Computed values

formula	symmetry	case	theory	result
As4 Si3	Fd-3m	-	r2SCAN	volume 19.8 Å^3/atom
Y2In2GaN5	R-3m	-1.5% biaxial strain in the (10-10) plane	GW (G₀W₀@HSE06)	computed electronic band gap 2.36 eV